Relaxed structures from a DFT study of the reaction GeH4(g) → GeH3* + H* (dissociative adsorption; GeH3 goes to the Ga atom and H to the Sb atom) at two bonded surface atoms (bare Ga and bare Sb) on clean GaSb(110)

They can include metastable forms and reference structures, such as a clean host or a free molecule. Learned potentials proposed many of the starting structures, and made any amorphous part.

A slab (Ga30GeH16Sb30), relaxed in r2SCAN+rVV10 with the first 24 atoms held:
77
Lattice="12.9505 0 0 0 12.2098 0 0 0 27.5" pbc="T T F"
H 2.158 3.586 6
H 6.475 3.586 6
H 10.792 3.586 6
H 2.158 9.691 6
H 6.475 9.691 6
H 10.792 9.691 6
H 0 0.906 6.122
H 4.317 0.906 6.122
H 8.634 0.906 6.122
H 0 7.011 6.122
H 4.317 7.011 6.122
H 8.634 7.011 6.122
Ga 0 0 7.404
Ga 4.317 0 7.404
Ga 8.634 0 7.404
Sb 2.158 4.579 7.404
Sb 6.475 4.579 7.404
Sb 10.792 4.579 7.404
Ga 0 6.105 7.404
Ga 4.317 6.105 7.404
Ga 8.634 6.105 7.404
Sb 2.158 10.684 7.404
Sb 6.475 10.684 7.404
Sb 10.792 10.684 7.404
Ga 2.157 2.969 9.519
Ga 6.479 2.972 9.52
Ga 10.789 2.976 9.521
Ga 2.159 9.077 9.519
Ga 6.473 9.075 9.518
Ga 10.793 9.079 9.52
Sb 4.319 1.448 9.574
Sb 8.635 1.444 9.575
Sb 12.946 1.448 9.574
Sb 4.316 7.549 9.571
Sb 0 7.551 9.575
Sb 8.634 7.552 9.576
Sb 2.156 4.472 11.712
Sb 6.477 4.472 11.712
Sb 10.794 4.477 11.713
Ga 0.003 6.01 11.704
Ga 4.317 6.001 11.688
Ga 8.633 6.009 11.705
Sb 2.158 10.585 11.706
Sb 6.475 10.582 11.708
Sb 10.791 10.583 11.711
Ga -0.001 12.119 11.703
Ga 4.317 12.119 11.703
Ga 8.632 12.115 11.704
Sb 8.633 1.46 13.849
Sb 4.318 7.559 13.816
Sb 0.008 1.463 13.852
Sb 4.315 1.467 13.851
Ga 6.477 3.005 13.946
Ga 10.796 2.995 13.935
Sb 0.004 7.564 13.851
Sb 8.632 7.563 13.854
Ga 2.166 9.102 13.922
Ga 6.468 9.101 13.927
Ga 10.794 9.101 13.932
Ga 2.16 3.018 13.953
Ga 0.005 5.568 15.539
Ga 8.637 5.561 15.537
Ga 4.309 11.675 15.529
Ga 8.635 11.667 15.526
Ga 12.945 11.669 15.528
Ga 4.324 5.648 15.608
Sb 2.165 4.29 16.299
Sb 6.477 4.277 16.285
Sb 10.797 4.27 16.283
Sb 2.155 10.374 16.274
Sb 6.468 10.382 16.275
Sb 10.791 10.372 16.285
H 4.356 7.142 17.055
H 6.265 7.169 18.627
Ge 4.753 7.273 18.554
H 4.248 8.63 19.013
H 4.076 6.129 19.294

A slab (Ga30GeH16Sb30), relaxed in r2SCAN+rVV10 with the first 24 atoms held:
77
Lattice="12.9505 0 0 0 12.2098 0 0 0 27.5" pbc="T T F"
H 2.158 3.586 6
H 6.475 3.586 6
H 10.792 3.586 6
H 2.158 9.691 6
H 6.475 9.691 6
H 10.792 9.691 6
H 0 0.906 6.122
H 4.317 0.906 6.122
H 8.634 0.906 6.122
H 0 7.011 6.122
H 4.317 7.011 6.122
H 8.634 7.011 6.122
Ga 0 0 7.404
Ga 4.317 0 7.404
Ga 8.634 0 7.404
Sb 2.158 4.579 7.404
Sb 6.475 4.579 7.404
Sb 10.792 4.579 7.404
Ga 0 6.105 7.404
Ga 4.317 6.105 7.404
Ga 8.634 6.105 7.404
Sb 2.158 10.684 7.404
Sb 6.475 10.684 7.404
Sb 10.792 10.684 7.404
Ga 2.158 2.958 9.493
Ga 6.475 2.973 9.52
Ga 10.791 2.97 9.52
Ga 2.166 9.079 9.521
Ga 6.474 9.077 9.517
Ga 10.787 9.079 9.519
Sb 4.319 1.44 9.579
Sb 8.632 1.448 9.574
Sb 12.948 1.44 9.578
Sb 4.32 7.548 9.582
Sb -0.001 7.56 9.571
Sb 8.633 7.551 9.579
Sb 2.165 4.499 11.643
Sb 6.476 4.48 11.706
Sb 10.786 4.481 11.711
Ga 4.332 6.022 11.721
Ga 8.627 6.02 11.717
Ga 12.942 6.01 11.693
Sb 2.161 10.566 11.725
Sb 6.481 10.578 11.709
Sb 10.781 10.585 11.709
Ga 0.002 12.101 11.705
Ga 4.32 12.105 11.71
Ga 8.628 12.126 11.708
Sb 0 1.458 13.844
Ga 2.175 2.96 13.787
Sb 12.948 7.586 13.831
Sb 4.348 1.462 13.85
Sb 8.613 1.473 13.852
Ga 10.787 2.991 13.923
Sb 4.334 7.496 13.892
Sb 8.619 7.557 13.878
Ga 6.443 9.095 13.928
Ga 10.774 9.111 13.933
Ga 6.477 3.057 13.959
Ga 2.215 9.078 13.952
Ga 12.767 5.622 15.531
Ga 0.014 11.67 15.531
Ga 4.317 11.674 15.541
Ga 8.629 11.673 15.523
Ga 8.587 5.555 15.576
Sb 2.22 4.587 15.89
Ga 4.526 6.047 16.098
Sb 10.736 4.225 16.315
Sb 6.452 4.256 16.32
Sb 2.163 10.372 16.291
Sb 6.476 10.377 16.281
Sb 10.795 10.392 16.281
H 0.761 1.865 17.387
H 4.311 6.948 17.35
H 3.238 1.788 17.517
Ge 2.016 2.696 17.67
H 1.96 3.245 19.09

A slab (Ga30GeH16Sb30), relaxed in r2SCAN+rVV10 with the first 24 atoms held:
77
Lattice="12.9505 0 0 0 12.2098 0 0 0 27.5" pbc="T T F"
H 2.158 3.586 6
H 6.475 3.586 6
H 10.792 3.586 6
H 2.158 9.691 6
H 6.475 9.691 6
H 10.792 9.691 6
H 0 0.906 6.122
H 4.317 0.906 6.122
H 8.634 0.906 6.122
H 0 7.011 6.122
H 4.317 7.011 6.122
H 8.634 7.011 6.122
Ga 0 0 7.404
Ga 4.317 0 7.404
Ga 8.634 0 7.404
Sb 2.158 4.579 7.404
Sb 6.475 4.579 7.404
Sb 10.792 4.579 7.404
Ga 0 6.105 7.404
Ga 4.317 6.105 7.404
Ga 8.634 6.105 7.404
Sb 2.158 10.684 7.404
Sb 6.475 10.684 7.404
Sb 10.792 10.684 7.404
Ga 2.158 2.958 9.493
Ga 6.475 2.974 9.52
Ga 10.791 2.971 9.521
Ga 2.166 9.078 9.522
Ga 6.474 9.077 9.517
Ga 10.787 9.079 9.519
Sb 4.319 1.44 9.58
Sb 8.631 1.447 9.574
Sb 12.948 1.44 9.577
Sb 4.32 7.548 9.582
Sb 0 7.56 9.571
Sb 8.633 7.551 9.578
Sb 2.165 4.497 11.645
Sb 6.476 4.48 11.707
Sb 10.786 4.482 11.71
Ga 4.331 6.022 11.723
Ga 8.628 6.019 11.717
Ga 12.943 6.011 11.693
Sb 2.162 10.566 11.725
Sb 6.481 10.576 11.71
Sb 10.779 10.585 11.708
Ga 0.001 12.098 11.702
Ga 4.321 12.105 11.711
Ga 8.627 12.126 11.708
Sb 12.949 1.456 13.839
Ga 2.173 2.955 13.786
Sb 12.946 7.589 13.829
Sb 4.348 1.462 13.852
Sb 8.613 1.474 13.853
Ga 10.787 2.991 13.923
Sb 4.332 7.495 13.895
Sb 8.62 7.555 13.879
Ga 6.443 9.092 13.928
Ga 10.773 9.113 13.932
Ga 6.476 3.059 13.961
Ga 2.214 9.079 13.954
Ga 12.765 5.623 15.526
Ga 0.016 11.673 15.53
Ga 4.321 11.672 15.54
Ga 8.63 11.673 15.523
Ga 8.586 5.554 15.578
Sb 2.213 4.583 15.887
Ga 4.519 6.045 16.101
Sb 10.737 4.226 16.315
Sb 6.449 4.257 16.323
Sb 2.166 10.376 16.293
Sb 6.478 10.375 16.28
Sb 10.796 10.392 16.281
H 0.77 1.825 17.312
H 4.297 6.943 17.355
H 3.225 1.874 17.684
Ge 1.953 2.722 17.69
H 1.727 3.305 19.079

A slab (Ga30GeH16Sb30), relaxed in r2SCAN+rVV10 with the first 24 atoms held:
77
Lattice="12.9505 0 0 0 12.2098 0 0 0 27.5" pbc="T T F"
H 2.158 3.586 6
H 6.475 3.586 6
H 10.792 3.586 6
H 2.158 9.691 6
H 6.475 9.691 6
H 10.792 9.691 6
H 0 0.906 6.122
H 4.317 0.906 6.122
H 8.634 0.906 6.122
H 0 7.011 6.122
H 4.317 7.011 6.122
H 8.634 7.011 6.122
Ga 0 0 7.404
Ga 4.317 0 7.404
Ga 8.634 0 7.404
Sb 2.158 4.579 7.404
Sb 6.475 4.579 7.404
Sb 10.792 4.579 7.404
Ga 0 6.105 7.404
Ga 4.317 6.105 7.404
Ga 8.634 6.105 7.404
Sb 2.158 10.684 7.404
Sb 6.475 10.684 7.404
Sb 10.792 10.684 7.404
Ga 2.16 2.961 9.497
Ga 6.472 2.975 9.519
Ga 10.792 2.969 9.518
Ga 2.168 9.078 9.52
Ga 6.473 9.075 9.515
Ga 10.787 9.076 9.515
Sb -0.001 1.44 9.579
Sb 4.319 1.441 9.579
Sb 8.63 1.45 9.571
Sb 4.319 7.545 9.589
Sb 0.003 7.56 9.57
Sb 8.633 7.55 9.576
Sb 2.167 4.49 11.659
Sb 6.475 4.483 11.704
Sb 10.789 4.485 11.704
Ga 4.329 6.023 11.739
Ga 8.629 6.017 11.712
Ga 12.948 6.01 11.692
Sb 2.163 10.57 11.721
Sb 6.483 10.573 11.707
Sb 10.776 10.584 11.7
Ga 4.326 12.104 11.707
Ga 8.627 12.129 11.704
Ga 12.947 12.095 11.703
Sb 12.936 1.448 13.845
Sb 4.362 1.456 13.85
Sb 8.618 1.485 13.844
Ga 2.17 2.917 13.786
Sb 12.942 7.6 13.819
Ga 10.788 3.005 13.921
Sb 4.331 7.502 13.918
Sb 8.617 7.551 13.874
Ga 2.211 9.087 13.948
Ga 6.448 9.094 13.929
Ga 10.763 9.112 13.921
Ga 6.48 3.068 13.959
Ga 12.766 5.645 15.521
Ga 0.012 11.654 15.519
Ga 4.334 11.662 15.531
Ga 8.645 11.686 15.509
Ga 8.589 5.555 15.578
Sb 2.211 4.589 15.842
Ga 4.5 6.055 16.135
Sb 10.746 4.237 16.312
Sb 6.448 4.265 16.32
Sb 2.17 10.383 16.288
Sb 6.502 10.384 16.273
Sb 10.794 10.383 16.272
H 1.996 3.512 17.148
Ge 4.032 7.167 18.249
H 2.527 7.37 18.445
H 4.709 8.525 18.432
H 4.509 6.258 19.388
